Simulation summary

1. vitreous Zn2SiO4, reaction Si-O + H2O → Si-OH + H-O of one molecule with one Si-O bond, at one 1.62 Å bond picked for a low transition state, with the attacked Si bonded to 4 O, and the leaving O to 1 Si and 2 Zn at angles of 95° and 142° to the bond, at the transition state: r2SCAN+rVV10 (remark: a learned potential made the glass; other bonds change too; the attacked bond doesn't fully break) leaving-group distance d(Si–O_lg) at the attacked Si 1.69 Å, Si–O distance (attacked atom to the molecule's O) 2.24 Å, distance between the O of the molecule and the transferred H 1.59 Å, O(leaving)–H(transferred) distance 1.01 Å
2. amorphous SiOCN network in which 11% of the atoms are hydrogen (simulation cell Si40O40N18C10H14), reaction Si-O + HF → Si-F + H-O of one molecule with one Si-O bond, before reaction, with the molecule sitting by one 1.62 Å bond taken as typical, where the attacked silicon bonds to 3 O and 1 N and the departing oxygen bridges 2 Si at 120°: r2SCAN+rVV10 (remark: the glass is a bond-switching model) leaving-group distance d(Si–O_lg) at the attacked Si 1.62 Å, Si–F distance (attacked atom to the molecule's F) 3.86 Å, distance between the F of the molecule and the transferred H 0.95 Å, O(leaving)–H(transferred) distance 2.88 Å
3. vitreous MgSiO3, reaction Si-O + H2O → Si-OH + H-O of one molecule with one Si-O bond, at one 1.6 Å bond picked for a low transition state, with the attacked Si bonded to 4 O, and the leaving O to 1 Si and 3 Mg at angles of 116°, 118° and 139° to the bond, at the transition state: r2SCAN+rVV10 (remark: a learned potential made the glass; other bonds change too; the attacked bond doesn't fully break) leaving-group distance d(Si–O_lg) at the attacked Si 1.68 Å, Si–O distance (attacked atom to the molecule's O) 2.25 Å, distance between the O of the molecule and the transferred H 1.96 Å, O(leaving)–H(transferred) distance 0.99 Å
4. vitreous Al2SiO5, reaction Si-O + HF → Si-F + H-O of one molecule with one Si-O bond, with the unreacted molecule near a typical 1.63 Å bond between the Si to be attacked (4 O neighbors) and the leaving O (2 Si neighbors, bond angle 170°): r2SCAN+rVV10 (remark: a learned potential made the glass; other bonds change too) leaving-group distance d(Si–O_lg) at the attacked Si 1.70 Å, Si–F distance (attacked atom to the molecule's F) 3.51 Å, distance between the F of the molecule and the transferred H 1.04 Å, O(leaving)–H(transferred) distance 1.37 Å
5. organosilicate glass (SiCOH) with CH2 as a quarter of its bridges (modelled as Si32C16O48H32), reaction Si-O + H2O → Si-OH + H-O of one molecule with one Si-O bond, at one 1.64 Å bond picked as typical, with the attacked Si bonded to 2 O and 2 C, and the leaving O to 2 Si at an angle of 131° to the bond, with the molecule beside it, before it reacts: r2SCAN+rVV10 (remark: the glass is a bond-switching model) leaving-group distance d(Si–O_lg) at the attacked Si 1.64 Å, Si–O distance (attacked atom to the molecule's O) 5.32 Å, distance between the O of the molecule and the transferred H 0.97 Å, O(leaving)–H(transferred) distance 5.92 Å
6. amorphous Si36F8O68 representing fluorosilicate glass (SiOF) with 7 at.% F, reaction Si-O + HF → Si-F + H-O of one molecule with one Si-O bond, at one 1.63 Å bond picked for a low product, with the attacked Si bonded to 4 O, and the leaving O to 2 Si at an angle of 123° to the bond, with the molecule beside it, before it reacts: r2SCAN+rVV10 (remark: the glass is a bond-switching model) leaving-group distance d(Si–O_lg) at the attacked Si 1.63 Å, Si–F distance (attacked atom to the molecule's F) 3.18 Å, distance between the F of the molecule and the transferred H 0.95 Å, O(leaving)–H(transferred) distance 3.44 Å
7. organosilicate glass (SiCOH) with CH3/Si = 2/3 (Si27C18O45H54 model), reaction Si-O + CH3OH → Si-OCH3 + H-O of one molecule with one Si-O bond, at one 1.63 Å bond picked for a low transition state and for a low product, with the attacked Si bonded to 4 O, and the leaving O to 2 Si at an angle of 126° to the bond, with the molecule beside it, before it reacts: r2SCAN+rVV10 (remark: the glass is a bond-switching model) leaving-group distance d(Si–O_lg) at the attacked Si 1.63 Å, Si–O distance (attacked atom to the molecule's O) 4.43 Å, distance between the O of the molecule and the transferred H 0.97 Å, O(leaving)–H(transferred) distance 4.17 Å
8. B/P co-doped amorphous silica (3 B and 2 P per 14 Si, Si28B6P4O75 supercell), reaction Si-O + H2O → Si-OH + H-O of one molecule with one Si-O bond, in the cleavage product of an individual 1.62 Å Si–O bond chosen for a low-lying transition state, target Si bearing 4 O, departing O shared by 2 Si, bridging angle 144°: r2SCAN+rVV10 (remark: the glass is a bond-switching model) leaving-group distance d(Si–O_lg) at the attacked Si 3.28 Å, Si–O distance (attacked atom to the molecule's O) 1.61 Å, distance between the O of the molecule and the transferred H 3.47 Å, O(leaving)–H(transferred) distance 0.98 Å
9. amorphous SiO2, reaction Si-O + HBr → Si-Br + H-O of one molecule with one Si-O bond, at one 1.62 Å bond picked as typical, with the attacked Si bonded to 4 O, and the leaving O to 2 Si at an angle of 128° to the bond, with the molecule beside it, before it reacts: r2SCAN+rVV10 (remark: a learned potential made the glass) leaving-group distance d(Si–O_lg) at the attacked Si 1.64 Å, Si–Br distance (attacked atom to the molecule's Br) 3.66 Å, distance between the Br of the molecule and the transferred H 1.44 Å, O(leaving)–H(transferred) distance 1.66 Å
10. vitreous Si2N2O, reaction Si-O + H2 → Si-H + H-O of one molecule with one Si-O bond, with the unreacted molecule next to a single site chosen for low TS energy (bond length 1.64 Å, attacked Si bound to 1 O and 3 N, leaving O bound to 2 Si at 115° to the bond): r2SCAN+rVV10 (remark: a learned potential made the glass) leaving-group distance d(Si–O_lg) at the attacked Si 1.64 Å, distance between the attacked Si and the attacking H of the molecule 2.84 Å, attacking hydrogen–transferred hydrogen separation 0.75 Å, O(leaving)–H(transferred) distance 2.69 Å
11. amorphous SiOₓ with x = 1.5 (modelled as Si44O66), reaction Si-O + HF → Si-F + H-O of one molecule with one Si-O bond, at one 1.65 Å bond picked for a low product, with the attacked Si bonded to 2 O and 2 Si, and the leaving O to 2 Si at an angle of 153° to the bond, with the molecule beside it, before it reacts: r2SCAN+rVV10 (remark: the glass is a bond-switching model) leaving-group distance d(Si–O_lg) at the attacked Si 1.66 Å, Si–F distance (attacked atom to the molecule's F) 4.47 Å, distance between the F of the molecule and the transferred H 0.95 Å, O(leaving)–H(transferred) distance 4.60 Å
12. PSG with a 1:8 P:Si atomic ratio (modeled as Si32P4O74), reaction Si-O + HCl → Si-Cl + H-O of one molecule with one Si-O bond, with the unreacted molecule near a typical 1.63 Å bond between the Si to be attacked (4 O neighbors) and the leaving O (2 Si neighbors, bond angle 156°): r2SCAN+rVV10 (remark: the glass is a bond-switching model) leaving-group distance d(Si–O_lg) at the attacked Si 1.63 Å, Si–Cl distance (attacked atom to the molecule's Cl) 4.27 Å, distance between the Cl of the molecule and the transferred H 1.29 Å, O(leaving)–H(transferred) distance 3.92 Å